First-principles data

When the reaction Ru(tmm)(CO)3 → Ru(tmm)(CO)2* + CO* (Ru(tmm)(CO)3 = tricarbonyl(trimethylenemethane)ruthenium) at a full inhibitor layer of pivalic acid (bound by tBuCOOH → C5H9O2* + ½ H2; 3.4 per nm²) on bare Cu(111) (1.48 nm² cell, gas at 10 Pa) is calculated with transition-state theory on optB88-vdW//r2SCAN+rVV10 (remark: not checked against measurements; an unconfirmed saddle; the inhibitors move aside, over an unknown barrier; with estimated vibrations), the Ea(from adsorbed state, 250 °C) in the Arrhenius rate law is 2.79 eV, the common logarithm of the forward reaction rate coefficient (per second, from the adsorbed state) at 250 °C is -13.8, the log10 of the reverse rate constant in s⁻¹ at 250 °C is 1.9 and the log10(r_fwd / s⁻¹) per site at 250 °C, reverse reaction neglected is -22.5.

We ran transition-state theory on ωB97M-V//r2SCAN+rVV10 on the reaction O-H* + Hf(OtBu)4 → O-Hf(OtBu)3* + tBuOH (Hf(OtBu)4 = tetrakis(tert-butoxo)hafnium) at a full inhibitor layer of bis(dimethylamino)dimethylsilane (bound by SiMe2(NMe2)2 + H* → SiC4H12N* + C2H7N; 2.1 per nm²) on a-SiO2 slab with 4.1 surface OH per nm² (1.45 nm² cell, gas at 10 Pa) (remark: not checked against measurements; crowded by its periodic images; one patch of a glass that a learned potential made; the slab has a lower form; with estimated vibrations) and found that its Ea(from adsorbed state, 250 °C) in the Arrhenius rate law is 1.27 eV and its common logarithm of the forward reaction rate coefficient (per second, from the adsorbed state) at 250 °C is -1.4.

When the reaction W(CO)6 → W(CO)5* + CO* on clean (100)-oriented TiN surface (1.16 nm² cell, gas at 10 Pa) is calculated with transition-state theory on rev-vdW-DF2//r2SCAN+rVV10 (remark: this method missed its lab check on sticking probabilities), the Ea(from adsorbed state, 250 °C) in the Arrhenius rate law is 0.52 eV, the common logarithm of the forward reaction rate coefficient (per second, from the adsorbed state) at 250 °C is 8.6, the log10 of the reverse rate constant in s⁻¹ at 250 °C is 8.0 and the log10(r_fwd / s⁻¹) per site at 250 °C, reverse reaction neglected is 3.6.

We ran transition-state theory on ωB97M-V//r2SCAN+rVV10 on the reaction O-H* + Hf(NMe2)4 → O-Hf(NMe2)3* + HNMe2 (Hf(NMe2)4 = tetrakis(dimethylamido)hafnium) at a full inhibitor layer of 1,2,4-triazole (bound by triazole + OH* → C2H2N3* + H2O; 4.2 per nm²), less one molecule per cell, on amorphous HfO2 with 6.7 OH per nm² (1.19 nm² cell, gas at 10 Pa) (remark: not checked against measurements; from a constrained structure, not a true saddle; one patch of a glass that a learned potential made; the top may be a constrained point on the way into the layer; with estimated vibrations) and found that its Ea(from adsorbed state, 250 °C) in the Arrhenius rate law is 0.51 eV, its common logarithm of the forward reaction rate coefficient (per second, from the adsorbed state) at 250 °C is 8.2, its log10 of the reverse rate constant in s⁻¹ at 250 °C is 3.9 and its log10 of the reaction probability per surface collision at 250 °C is -6.5.

We ran transition-state theory on rev-vdW-DF2//r2SCAN+rVV10 on the reaction Ta(NtBu)(NMe2)3 → C10H26N4Ta* + H* (by C-H scission; Ta(NtBu)(NMe2)3 = (tert-butylimido)tris(dimethylamido)tantalum) on bare Ru(0001) (1.01 nm² cell, gas at 10 Pa) (remark: this method missed its lab check on sticking probabilities; crowded by its periodic images; with estimated vibrations) and found that its Ea(from adsorbed state, 250 °C) in the Arrhenius rate law is 0.37 eV, its common logarithm of the forward reaction rate coefficient (per second, from the adsorbed state) at 250 °C is 9.1, its log10 of the reverse rate constant in s⁻¹ at 250 °C is 2.7 and its log10 of the reaction probability per surface collision at 250 °C is 0.0.

When the reaction MoO2Cl2 → MoO2Cl2* (between the inhibitors) at a full inhibitor layer of hexafluoroacetylacetone (enol) (bound by Hhfac → C5HO2F6* + ½ H2; 2.6 per nm²) on bare Mo(110) (1.54 nm² cell, gas at 10 Pa) is calculated with transition-state theory on optB88-vdW//r2SCAN+rVV10 (remark: not checked against measurements; from a constrained structure, not a true saddle; the inhibitors move aside, over an unknown barrier; the top may be a constrained point on the way into the layer; with estimated vibrations), the Ea(from adsorbed state, 400 °C) in the Arrhenius rate law is 1.19 eV, the common logarithm of the forward reaction rate coefficient (per second, from the adsorbed state) at 400 °C is 3.3, the log10 of the reverse rate constant in s⁻¹ at 400 °C is -5.4 and the log10 of the reaction probability per surface collision at 400 °C is -10.9.

When the reaction N-H* + Ru(EtCp)2 → N-Ru(EtCp)* + EtCpH (Ru(EtCp)2 = bis(ethylcyclopentadienyl)ruthenium) at a full inhibitor layer of hexafluoroacetylacetone (enol) (bound by Hhfac + NH2* → C5HO2F6* + NH3; 1.7 per nm²) on amorphous Si3N4 with 4.3 NH2 and 4.3 NH per nm² (1.16 nm² cell, gas at 10 Pa) is calculated with transition-state theory on optB88-vdW//r2SCAN+rVV10 (remark: not checked against measurements; its edge-sharing tetrahedra may be unusually reactive; one patch of a glass that a learned potential made; the slab has a lower form; with estimated vibrations), the Ea(from adsorbed state, 250 °C) in the Arrhenius rate law is 2.98 eV, the common logarithm of the forward reaction rate coefficient (per second, from the adsorbed state) at 250 °C is -15.8, the log10 of the reverse rate constant in s⁻¹ at 250 °C is 8.8, the Arrhenius-form activation energy for release of the gaseous product from the surface at 250 °C is 1.34 eV, the log10(k_des/s⁻¹) of the gaseous product at 250 °C is 5.5 and the log10 of the reaction probability per surface collision at 250 °C is -29.8.

We ran transition-state theory on rev-vdW-DF2//r2SCAN+rVV10 on the reaction Ru(tmm)(CO)3 → Ru(tmm)(CO)2* + CO* (Ru(tmm)(CO)3 = tricarbonyl(trimethylenemethane)ruthenium) at a full inhibitor layer of butanal (bound by butanal → C4H7O* + ½ H2; 4.0 per nm²) on bare tungsten(110) (1.48 nm² cell, gas at 10 Pa) (remark: not checked against measurements; the inhibitors move aside, over an unknown barrier; with estimated vibrations) and found that its Ea(from adsorbed state, 250 °C) in the Arrhenius rate law is 1.24 eV, its common logarithm of the forward reaction rate coefficient (per second, from the adsorbed state) at 250 °C is -1.6, its log10 of the reverse rate constant in s⁻¹ at 250 °C is 3.3 and its log10(r_fwd / s⁻¹) per site at 250 °C, reverse reaction neglected is -12.9.

When the reaction O-H* + MoCl5 → O-MoCl4* + HCl at a full inhibitor layer of (dimethylamino)dimethyl(octyl)silane (bound by SiMe2(nOct)(NMe2) + H* → SiC10H23* + C2H7N; 2.7 per nm²), less one molecule per cell, on a-Al2O3 slab with 7.2 surface OH per nm² (1.11 nm² cell, gas at 10 Pa) is calculated with transition-state theory on r2SCAN+rVV10 (remark: not checked against measurements; energies may be too low, as the slab itself rearranged; one patch of a glass that a learned potential made; the slab has a lower form; with estimated vibrations), the Ea(from adsorbed state, 400 °C) in the Arrhenius rate law is 0.64 eV, the base-10 logarithm of the Arrhenius A factor for reaction from the adsorbed precursor state in s⁻¹ at 400 °C is 11.0, the common logarithm of the forward reaction rate coefficient (per second, from the adsorbed state) at 400 °C is 6.2, the log10 of the reverse rate constant in s⁻¹ at 400 °C is 9.7 and the log10 of the reaction probability per surface collision at 400 °C is -4.9.

We ran transition-state theory on ωB97M-V//r2SCAN+rVV10 on the reaction O-H* + Ru(chd)(CO)3 → O-Ru(CO)3(chd·H)* (Ru(chd)(CO)3 = tricarbonyl(1,3-cyclohexadiene)ruthenium) on a-Ta2O5 slab with 4.7 surface OH per nm² (1.27 nm² cell, gas at 10 Pa) (remark: r2SCAN+rVV10 missed its lab check on sticking probabilities; one patch of a glass that a learned potential made; the slab has a lower form; with estimated vibrations) and found that its Ea(from adsorbed state, 250 °C) in the Arrhenius rate law is 1.31 eV, its common logarithm of the forward reaction rate coefficient (per second, from the adsorbed state) at 250 °C is -1.0 and its log10(r_fwd / s⁻¹) per site at 250 °C, reverse reaction neglected is -5.2.

When the reaction Ru(PhEt)(Et-chd) → Ru(PhEt)* + Et-chd (Ru(PhEt)(Et-chd) = (1-ethyl-1,4-cyclohexadiene)(ethylbenzene)ruthenium) on hydroxylated monoclinic ZrO2(-111) with 4.5 bridging OH nm⁻² (1.33 nm² cell, gas at 10 Pa) is calculated with transition-state theory on optB88-vdW//r2SCAN+rVV10 (remark: r2SCAN+rVV10 missed its lab check on sticking probabilities; a lower path may exist; a structure isn't fully relaxed; with estimated vibrations), the Ea(from adsorbed state, 250 °C) in the Arrhenius rate law is 2.16 eV, the common logarithm of the forward reaction rate coefficient (per second, from the adsorbed state) at 250 °C is -7.9, the log10 of the reverse rate constant in s⁻¹ at 250 °C is -1.2 and the log10 of the reaction probability per surface collision at 250 °C is -15.8.

We ran transition-state theory on rev-vdW-DF2//r2SCAN+rVV10 on the reaction [C5H6O2]H* + HfCl4 → [C5H6O2]HfCl3* + HCl at a full inhibitor layer of acetylacetone (enol) (bound by Hacac → C5H7O2* + ½ H2; 2.4 per nm²) on bare Pt(111) (1.67 nm² cell, gas at 10 Pa) (remark: not checked against measurements; with estimated vibrations) and found that its Ea(from adsorbed state, 250 °C) in the Arrhenius rate law is 0.66 eV, its common logarithm of the forward reaction rate coefficient (per second, from the adsorbed state) at 250 °C is 6.8 and its log10 of the reaction probability per surface collision at 250 °C is -3.1.